{"formula": "wurtzite AlN", "sg": "P63mc", "case": "O migration by the vacancy mechanism, path: the lowest for long-range travel within one plane, on N's site, paired with a vacancy of N, charge +2", "xc": "DFT-HSE06", "remark": "the pair may not be bound; a rival form or path lies close; not checked against measurements", "minimum eigenvalue of ΔP_ij = P_ij(saddle) − ⟨P_ij(ground state)⟩, averaged over orientations, P being the elastic dipole tensor (positive for expansion) [eV]": -4.1, "middle eigenvalue of ΔP = P_saddle − ⟨P_ground state⟩, with ⟨ ⟩ the average over orientations (positive for lattice expansion) [eV]": 1.2, "largest eigenvalue of ΔP_ij = P_ij(saddle) − ⟨P_ij(ground state)⟩ averaged over orientations (positive for lattice expansion) [eV]": 11.7}
{"formula": "baddeleyite-type hafnia", "case": "diffusion of interstitial silicon, path: the lowest for long-range travel within one plane, charge +4", "xc": "DFT-PBEsol", "remark": "not checked against measurements", "minimum eigenvalue of ΔP_ij = P_ij(saddle) − ⟨P_ij(ground state)⟩, averaged over orientations, P being the elastic dipole tensor (positive for expansion) [eV]": -18.2, "middle eigenvalue of ΔP = P_saddle − ⟨P_ground state⟩, with ⟨ ⟩ the average over orientations (positive for lattice expansion) [eV]": 5.6, "largest eigenvalue of ΔP_ij = P_ij(saddle) − ⟨P_ij(ground state)⟩ averaged over orientations (positive for lattice expansion) [eV]": 15.7}
{"formula": "fcc iridium", "sg": "No. 225", "case": "silicon–vacancy pair moving on the iridium sublattice, path: the lowest for long-range travel", "xc": "DFT-r2SCAN", "remark": "the same calculation in PBEsol missed its lab check", "minimum eigenvalue of ΔP_ij = P_ij(saddle) − ⟨P_ij(ground state)⟩, averaged over orientations, P being the elastic dipole tensor (positive for expansion) [eV]": 2.6, "middle eigenvalue of ΔP = P_saddle − ⟨P_ground state⟩, with ⟨ ⟩ the average over orientations (positive for lattice expansion) [eV]": 2.7, "largest eigenvalue of ΔP_ij = P_ij(saddle) − ⟨P_ij(ground state)⟩ averaged over orientations (positive for lattice expansion) [eV]": 15.7}
{"formula": "MnP-type NiSi", "sg": "Pnma", "case": "F migration by the interstitial mechanism, path: the lowest for long-range travel along one line", "xc": "DFT-r2SCAN", "remark": "a rival form or path lies close; not checked against measurements", "minimum eigenvalue of ΔP_ij = P_ij(saddle) − ⟨P_ij(ground state)⟩, averaged over orientations, P being the elastic dipole tensor (positive for expansion) [eV]": -12.5, "middle eigenvalue of ΔP = P_saddle − ⟨P_ground state⟩, with ⟨ ⟩ the average over orientations (positive for lattice expansion) [eV]": 0.6, "largest eigenvalue of ΔP_ij = P_ij(saddle) − ⟨P_ij(ground state)⟩ averaged over orientations (positive for lattice expansion) [eV]": 3.7}